Interstitial Ru in diamond cubic Si in Fd-3m (charge 0, spin 1, about Td symmetry, nucleus: Si with 4 Si at 2.35 to 2.36 Å, 5.93 Å from the atom with the most spin, mean of 12 alike) was studied in PBEsol on HSE06 geometries (remark: the isotropic part lacks core polarization), where its isotropic HFCC of ²⁹Si equals -3.28 MHz and its silicon-29 dipolar hyperfine coupling constant (A∥ − A_iso)/2 equals -0.38 MHz.
Within PBEsol on HSE06 geometries, N on C's site next to P on C's site in 4H-SiC in P63mc (4H polytype, charge +1, spin 1/2, on the hexagonal site of C and the hexagonal site of C, about C1 symmetry, nucleus: Si with 2 C at 1.85 Å, 1 N at 1.88 Å and 1 P at 2.20 Å, with the most spin) (remark: sensitive to the k-mesh; the isotropic part lacks core polarization) is found to have an isotropic HFCC of ²⁹Si of -67.9 MHz and a silicon-29 dipolar hyperfine coupling constant (A∥ − A_iso)/2 of -19.8 MHz.
Al_Si–N_O in α-quartz silica (charge 0, spin 1, about C1 symmetry, nucleus: Si with 3 O at 1.59 Å and 1 N at 1.77 Å, 1.77 Å from the atom with the most spin) was studied in PBEsol on HSE06 geometries (remark: the isotropic part lacks core polarization), where its isotropic HFCC of ²⁹Si equals 26.2 MHz and its silicon-29 dipolar hyperfine coupling constant (A∥ − A_iso)/2 equals -0.84 MHz.
N_O–V_O in zircon-type hafnium silicate (charge +2, spin 1/2, about Cs symmetry, nucleus: Si with 3 O at 1.63 Å and 1 N at 1.77 Å, 1.77 Å from the atom with the most spin) was studied in DFT-HSE06 (remark: the isotropic part lacks core polarization), where its isotropic HFCC of ²⁹Si equals 31.5 MHz and its silicon-29 dipolar hyperfine coupling constant (A∥ − A_iso)/2 equals 0.96 MHz.
P_Si–H_i in disilicon dinitride oxide (Si2N2O) in Cmc21, orthorhombic (charge -1, spin 1/2, about C1 symmetry, nucleus: Si with 1 O at 1.62 Å and 3 N at 1.73 to 1.74 Å, 3.11 Å from the atom with the most spin) was studied in DD-PBE0 on HSE06 geometries (remark: this charge is never the stable one; the isotropic part lacks core polarization), where its isotropic HFCC of ²⁹Si equals -17.9 MHz and its silicon-29 dipolar hyperfine coupling constant (A∥ − A_iso)/2 equals -1.61 MHz.